Calculated properties

According to r2SCAN meta-GGA, SbAsN2O2 (space group P1) has a mass per unit volume of 4.098 g/cc, an average distance from each atom to its closest neighbor of 1.778 angstrom, a mean interatomic distance between antimony and its 4 nearest neighbouring atoms of 1.942 angstrom and a mean interatomic distance between arsenic and its 4 nearest neighbouring atoms of 1.751 angstrom.
At the revTPSS level, a neutral calcium vacancy (site 2 of 2) in tetragonal MgCa3O4 (space group P4/mmm) (supercell size: 32 atoms, reference: pure elements) (remark: doubtful: it includes the strain energy of another functional's geometry) shows a formation energy E_f of 8.77 eV.
At the revTPSS level, orthorhombic Li2SiO3 (dilithium metasilicate) (space group Cmc21) (remark: doubtful: it includes the strain energy of another functional's geometry) shows an E_form of -2.57 eV/atom. Measurements on it find a formation enthalpy of -1648.1 kJ/mol (298 K).
According to PET-OMat-S (machine-learned potential), tetragonal PtMo2Ti3 (space group P4/mmm) has an elastic modulus C44 of 19.01 GPa, a Poisson's ratio (Hill) of 0.418, a polycrystalline longitudinal elastic wave velocity v_l of 4.813 km s⁻¹, a transverse elastic wave velocity in the polycrystal of 1.803 km s⁻¹ and an elastic-constant Debye temperature T_D of 242.8 K.